DFT results

compound & case & theory & remark & result \\
\hline
CH$_{3}$CH$_{2}$OH(ads) → CH$_{3}$CH$_{2}$O(ads) + H(ads) on Rh(111) at a F precoverage of 9.9 nm⁻² & lateral cell area: 1.01 nm² & harmonic transition-state theory on optB88-vdW//rev-vdW-DF2 & the same calculation in rev-vdW-DF2 missed its lab check on clean surfaces' barriers; the barrier may be too high, as the path starts above the reactants' lowest state & log10 of the forward rate constant in s⁻¹ at 200 °C -7.2; log10 of the forward rate constant in s⁻¹ at 300 °C -3.5; log10 of the forward rate constant in s⁻¹ at 400 °C -1.0; log10 k$_{b}$ (s⁻¹ per site, unit coverages) at 300 °C 3.0; log10 of the reactive sticking coefficient at 300 °C, neglecting site blocking by the layer -5.8 \\
the reaction Si2H6* → SiH3SiH2* + H* on Ir(211) precovered with 1.6 acac per nm² & 1.82 nm² cell, acac: acetylacetonate & harmonic transition-state theory on optB88-vdW//rev-vdW-DF2 & the same calculation in rev-vdW-DF2 missed its lab check on clean surfaces' barriers; it may split as it lands; the layer has a lower arrangement that the search missed; the search may have missed a lower arrangement of the layer; the saddle is mainly another motion than the bond's breaking; may be too fast, as any rise to the separated fragments isn't counted; a reactant or product has no intact minimum & log10 of the forward rate constant in s⁻¹ at 200 °C 11.9; log10 of the forward rate constant in s⁻¹ at 300 °C 12.0; log10 of the forward rate constant in s⁻¹ at 400 °C 12.0 \\
RuOF$_{4}$* → RuOF$_{3}$* + F* on Ru(0001) already carrying 7.9 × 10¹⁴ CO/cm² & lateral cell area: 1.02 nm² & harmonic transition-state theory on RPBE//rev-vdW-DF2 & may be too fast, as any rise to the separated fragments isn't counted & log10 of the forward rate constant in s⁻¹ at 200 °C 9.5; log10 of the forward rate constant in s⁻¹ at 300 °C 10.2; log10 of the forward rate constant in s⁻¹ at 400 °C 10.7; log10 of the reactive sticking coefficient at 300 °C, neglecting site blocking by the layer 0.0 \\
reaction Ru(dmbd)(CO)* → Ru(CO)* + dmbd* on Al/Ru-terminated RuAl(110) & dmbd: 2,3-dimethylbutadiene & harmonic transition-state theory on rev-vdW-DF2 & this method missed its lab check on barriers; close to its periodic image, so may depend on the cell's size & log10 of the forward rate constant in s⁻¹ at 200 °C 2.0; log10 of the forward rate constant in s⁻¹ at 300 °C 3.9; log10 of the forward rate constant in s⁻¹ at 400 °C 5.2; log10 k$_{b}$ (s⁻¹ per site, unit coverages) at 300 °C 8.9 \\
N(CH$_{3}$)$_{2}$* → CH$_{3}$NCH$_{2}$* + H* on N-precovered, Si-terminated NbSi$_{2}$(10-12) (5.9 N/nm²) & lateral cell area: 1.53 nm² & harmonic transition-state theory on r2SCAN+rVV10//rev-vdW-DF2 & the same calculation in rev-vdW-DF2 missed its lab check on clean surfaces' barriers; the surface itself rearranges; the layer has a lower arrangement that the search missed; the barrier may be too low, as DFT didn't follow the whole path & log10 of the forward rate constant in s⁻¹ at 200 °C -0.6; log10 of the forward rate constant in s⁻¹ at 300 °C 1.9; log10 of the forward rate constant in s⁻¹ at 400 °C 3.6 \\
the reaction AlH3(N(CH3)3)* → AlH3* + N(CH3)3* on Al-terminated θ-CuAl2(001) precovered with 1.1 iPr-amd per nm² & 1.83 nm² cell, iPr-amd: N,N'-diisopropylacetamidinate & harmonic transition-state theory on RPBE//rev-vdW-DF2 & may be too fast, as any rise to the separated fragments isn't counted & log10 of the forward rate constant in s⁻¹ at 200 °C 4.1; log10 of the forward rate constant in s⁻¹ at 300 °C 5.7; log10 of the forward rate constant in s⁻¹ at 400 °C 6.9; log10 of the reactive sticking coefficient at 300 °C, neglecting site blocking by the layer -8.9 \\
CH$_{3}$OH* → CH$_{2}$OH* + H* on Al/Cu-terminated η2-CuAl(001) (axes b < c < a) & - & harmonic transition-state theory on rev-vdW-DF2 & this method missed its lab check on barriers & log10 of the forward rate constant in s⁻¹ at 200 °C -2.4; log10 of the forward rate constant in s⁻¹ at 300 °C 0.1; log10 of the forward rate constant in s⁻¹ at 400 °C 1.8; log10 k$_{b}$ (s⁻¹ per site, unit coverages) at 300 °C -0.4; base-10 logarithm of the reactive sticking coefficient at 300 °C -7.9 \\
loss of one I atom from adsorbed BH$_{2}$I to the Mo(111) surface, leaving BH$_{2}$* and I* & - & harmonic transition-state theory on RPBE//rev-vdW-DF2 & no saddle was found on the path & log10 of the forward rate constant in s⁻¹ at 200 °C 13.0; log10 of the forward rate constant in s⁻¹ at 300 °C 13.1; log10 of the forward rate constant in s⁻¹ at 400 °C 13.1; base-10 logarithm of the reactive sticking coefficient at 300 °C -1.5 \\
MoSi$_{2}$(112) surface reaction MoBr$_{4}$* → MoBr$_{3}$* + Br* (tetragonal structure, Si-terminated slab, 6.5 at./nm² of preadsorbed Br) & lateral cell area: 1.24 nm² & harmonic transition-state theory on r2SCAN+rVV10//rev-vdW-DF2 & the same calculation in rev-vdW-DF2 missed its lab check on clean surfaces' barriers; the surface itself rearranges; the layer has a lower arrangement that the search missed; the saddle has no imaginary mode on a rigid slab; the layer rearranges into a higher form than its reference, and a lower one may exist; getting through the layer probably has a higher barrier; may be too fast, as any rise to the separated fragments isn't counted & log10 of the forward rate constant in s⁻¹ at 200 °C -11.3; log10 of the forward rate constant in s⁻¹ at 300 °C -7.5; log10 of the forward rate constant in s⁻¹ at 400 °C -4.9 \\
the reaction SiH2I2* → SiHI2* + H* on Si-terminated MnP-type RhSi(011) (axes b < a < c) precovered with 12.6 Si per nm² & 1.58 nm² cell & harmonic transition-state theory on RPBE//rev-vdW-DF2 & the search may have missed a lower arrangement of the layer; the reactant is unbound in this method, so this means little & log10 of the forward rate constant in s⁻¹ at 200 °C 7.9; log10 of the forward rate constant in s⁻¹ at 300 °C 8.7; log10 of the forward rate constant in s⁻¹ at 400 °C 9.3 \\
the reaction SiHI* → SiI* + H* on Si-terminated HfSi(210) (axes b < c < a) & - & harmonic transition-state theory on RPBE//rev-vdW-DF2 & - & log10 of the forward rate constant in s⁻¹ at 200 °C 8.7; log10 of the forward rate constant in s⁻¹ at 300 °C 9.6; log10 of the forward rate constant in s⁻¹ at 400 °C 10.1; log10 k$_{b}$ (s⁻¹ per site, unit coverages) at 300 °C 11.4 \\
reaction SiH3N(CH3)2* → N(CH3)2* + SiH3* on Si-terminated C54-TiSi2(111) precovered with 3.9 (Cp) per nm² & lateral cell area: 1.82 nm² & harmonic transition-state theory on optB88-vdW//rev-vdW-DF2 & the same calculation in rev-vdW-DF2 missed its lab check on clean surfaces' barriers; it may split as it lands; the layer has a lower arrangement that the search missed; the surface itself rearranges; the layer rearranges into a higher form than its reference, and a lower one may exist; getting through the layer probably has a higher barrier; may be too fast, as any rise to the separated fragments isn't counted & log10 of the forward rate constant in s⁻¹ at 200 °C -2.3; log10 of the forward rate constant in s⁻¹ at 300 °C -0.2; log10 of the forward rate constant in s⁻¹ at 400 °C 1.2 \\
reaction Al(N(CH3)2)(C2H5)2* → Al(N(CH3)2)(C2H5)* + C2H5* on Al-terminated D023-ZrAl3(110) & - & harmonic transition-state theory on rev-vdW-DF2 & this method missed its lab check on barriers & log10 of the forward rate constant in s⁻¹ at 200 °C 11.7; log10 of the forward rate constant in s⁻¹ at 300 °C 12.1; log10 of the forward rate constant in s⁻¹ at 400 °C 12.3; log10 k$_{b}$ (s⁻¹ per site, unit coverages) at 300 °C 9.0; base-10 logarithm of the reactive sticking coefficient at 300 °C 0.0 \\
reaction AlI$_{2}$* + NiCl$_{2}$* → AlClI$_{2}$* + NiCl* on the Al-terminated Ni$_{2}$Al$_{3}$(10-11) surface & - & harmonic transition-state theory on RPBE//rev-vdW-DF2 & close to its periodic image, so may depend on the cell's size; the barrier may be far too high, as the top wasn't joined to the reactant; no saddle, as the path falls straight to the products & log10 of the forward rate constant in s⁻¹ at 200 °C, per site at unit coverages 1.9; log10 of the forward rate constant in s⁻¹ at 300 °C, per site at unit coverages 3.7; log10 of the forward rate constant in s⁻¹ at 400 °C, per site at unit coverages 4.9; log10 k$_{b}$ (s⁻¹ per site, unit coverages) at 300 °C 1.8 \\
reaction Ni(iPr-dad)* → Ni(CH3CH(CH2)NCHCHNCH(CH3)CH3)* + H* on Al-terminated NiAl(100) & iPr-dad: 1,4-diisopropyl-1,4-diazabutadiene & harmonic transition-state theory on rev-vdW-DF2 & this method missed its lab check on barriers & log10 of the forward rate constant in s⁻¹ at 200 °C 0.9; log10 of the forward rate constant in s⁻¹ at 300 °C 3.0; log10 of the forward rate constant in s⁻¹ at 400 °C 4.4; log10 k$_{b}$ (s⁻¹ per site, unit coverages) at 300 °C -4.1 \\
surface reaction RhF$_{3}$(ads) → RhF$_{2}$(ads) + F(ads) on Al/Rh-terminated RhAl(110) initially covered with 3.0 Cl adatoms per nm² & lateral cell area: 1.01 nm² & harmonic transition-state theory on optB88-vdW//rev-vdW-DF2 & the same calculation in rev-vdW-DF2 missed its lab check on clean surfaces' barriers; the saddle has no imaginary mode on a rigid slab; the saddle is mainly another motion than the bond's breaking; further bonds break past the saddle & log10 of the forward rate constant in s⁻¹ at 200 °C 10.1; log10 of the forward rate constant in s⁻¹ at 300 °C 10.8; log10 of the forward rate constant in s⁻¹ at 400 °C 11.3; log10 k$_{b}$ (s⁻¹ per site, unit coverages) at 300 °C 7.2 \\
Al(CH$_{3}$)$_{3}$* → Al(CH$_{3}$)$_{2}$* + CH$_{3}$* step on a mixed Al/Sc-terminated Al$_{3}$Sc(111) slab carrying 4.3 co-adsorbed N(CH$_{3}$)$_{2}$ per nm² & lateral cell area: 1.16 nm² & harmonic transition-state theory on optB88-vdW//rev-vdW-DF2 & the same calculation in rev-vdW-DF2 missed its lab check on clean surfaces' barriers; the surface itself rearranges; the saddle has no imaginary mode on a rigid slab; the layer rearranges into a higher form than its reference, and a lower one may exist; the barrier may be too low, as DFT didn't follow the whole path & log10 of the forward rate constant in s⁻¹ at 200 °C -2.0; log10 of the forward rate constant in s⁻¹ at 300 °C 0.4; log10 of the forward rate constant in s⁻¹ at 400 °C 2.1 \\
SiF$_{2}$N(CH$_{3}$)$_{2}$* fragmentation step giving N(CH$_{3}$)$_{2}$* + SiF$_{2}$* on a Ti$_{5}$Si$_{3}$(0001) slab with an Si/Ti mixed termination & - & harmonic transition-state theory on optB88-vdW//rev-vdW-DF2 & the same calculation in rev-vdW-DF2 missed its lab check on barriers; the program warned about an electronic state; the barrier may be too low, as DFT didn't follow the whole path & log10 of the forward rate constant in s⁻¹ at 200 °C 0.4; log10 of the forward rate constant in s⁻¹ at 300 °C 2.7; log10 of the forward rate constant in s⁻¹ at 400 °C 4.2; log10 k$_{b}$ (s⁻¹ per site, unit coverages) at 300 °C 2.8 \\
dissociation of Mo(NH$_{3}$)(CO)$_{6}$* into Mo(NH$_{3}$)(CO)$_{5}$* and CO* on Mo/N-terminated β-Mo$_{2}$N(001) & - & harmonic transition-state theory on rev-vdW-DF2 & this method missed its lab check on barriers; the path may rise further; only an estimate, as no saddle converged & log10 of the forward rate constant in s⁻¹ at 200 °C 12.2; log10 of the forward rate constant in s⁻¹ at 300 °C 12.2; log10 of the forward rate constant in s⁻¹ at 400 °C 12.2; log10 k$_{b}$ (s⁻¹ per site, unit coverages) at 300 °C -11.6 \\
dissociation RuO$_{4}$* → RuO$_{3}$* + O* on the mixed Ru/Si-terminated RuSi(110) surface (CsCl structure) precovered with 4.1 N(CH$_{3}$)$_{2}$ per nm² & lateral cell area: 0.97 nm² & harmonic transition-state theory on r2SCAN+rVV10//rev-vdW-DF2 & the same calculation in rev-vdW-DF2 missed its lab check on clean surfaces' barriers; the surface itself rearranges; the layer rearranges into a higher form than its reference, and a lower one may exist; an adsorbed state may be short-lived; only an estimate, as no saddle converged; may be too fast, as any rise to the separated fragments isn't counted & log10 of the forward rate constant in s⁻¹ at 200 °C 4.0; log10 of the forward rate constant in s⁻¹ at 300 °C 5.7; log10 of the forward rate constant in s⁻¹ at 400 °C 6.8 \\
the reaction CHCCHCHCHC* → CCHCHCHC* + CH* on Pt(111) & - & harmonic transition-state theory on r2SCAN+rVV10//rev-vdW-DF2 & the same calculation in rev-vdW-DF2 missed its lab check on barriers & log10 of the forward rate constant in s⁻¹ at 200 °C 2.4; log10 of the forward rate constant in s⁻¹ at 300 °C 4.3; log10 of the forward rate constant in s⁻¹ at 400 °C 5.6; log10 k$_{b}$ (s⁻¹ per site, unit coverages) at 300 °C -2.5 \\
SiBr$_{3}$N(CH$_{3}$)$_{2}$* → N(CH$_{3}$)$_{2}$* + SiBr$_{3}$* on the Si-terminated ZrSi$_{2}$(021) surface (c < a < b) & - & harmonic transition-state theory on r2SCAN+rVV10//rev-vdW-DF2 & the same calculation in rev-vdW-DF2 missed its lab check on barriers; only an estimate, as no saddle converged & log10 of the forward rate constant in s⁻¹ at 200 °C -2.3; log10 of the forward rate constant in s⁻¹ at 300 °C 0.3; log10 of the forward rate constant in s⁻¹ at 400 °C 2.2; log10 k$_{b}$ (s⁻¹ per site, unit coverages) at 300 °C -12.3; base-10 logarithm of the reactive sticking coefficient at 300 °C -11.5 \\
the reaction CH3CHOH* → CH3CHO* + H* on Ni(111) & - & harmonic transition-state theory on optB88-vdW//rev-vdW-DF2 & the same calculation in rev-vdW-DF2 missed its lab check on barriers & log10 of the forward rate constant in s⁻¹ at 200 °C 7.6; log10 of the forward rate constant in s⁻¹ at 300 °C 8.6; log10 of the forward rate constant in s⁻¹ at 400 °C 9.3; log10 k$_{b}$ (s⁻¹ per site, unit coverages) at 300 °C 3.7 \\
*BH$_{2}$N(C(CH$_{3}$)(NCH$_{3}$))(CH$_{3}$) → *BHN(C(CH$_{3}$)(NCH$_{3}$))(CH$_{3}$) + *H over Cu(111) & - & harmonic transition-state theory on r2SCAN+rVV10//rev-vdW-DF2 & the same calculation in rev-vdW-DF2 missed its lab check on barriers; a lower, chelated state may have been missed & log10 of the forward rate constant in s⁻¹ at 200 °C 6.6; log10 of the forward rate constant in s⁻¹ at 300 °C 7.8; log10 of the forward rate constant in s⁻¹ at 400 °C 8.7 \\